DFT results

crystal  space group  theory  remark  formation enthalpy [eV per atom]
zinc scandium indium oxide Zn$_{2}$ScIn$_{3}$O$_{8}$  R-3m  DFT (LDA)  -  -2.10
NaAsTe$_{2}$  R-3m  DFT-PBEsol  -  -0.35
Th$_{4}$N$_{4}$I$_{3}$Br  I4mm  DFT-PBEsol  -  -1.98
Ag$_{2}$CdGeSe$_{2}$Te$_{2}$  Fmm2  DFT-PBEsol  -  -0.17
WMo$_{2}$S$_{5}$Te  P3m1  DFT-PBEsol  doubtful: it includes the strain energy of another functional's geometry  -0.82
Zn$_{5}$S$_{2}$SeTe$_{2}$  C2/m  r²SCAN+rVV10  -  -0.48
Ga$_{2}$SiSe  I-42d  DFT-PBEsol  -  -0.22
tantalum tetraboride (TaB$_{4}$)  P6$_{3}$/mmc  DFT-r2SCAN  -  -0.24
Cd$_{2}$Be$_{2}$S$_{3}$Se  Amm2  DFT-PBEsol  -  -0.74
magnesium rhodium boride MgRh$_{3}$B  Pm-3m  LAK  -  -0.42
Hf$_{4}$PtZn intermetallic  Cmmm  WC  doubtful: it includes the strain energy of another functional's geometry  -0.47
cesium lead selenide CsPbSe$_{3}$  P-1  PET-MAD-S 1.6+D3(BJ) (machine-learned potential)  -  -0.67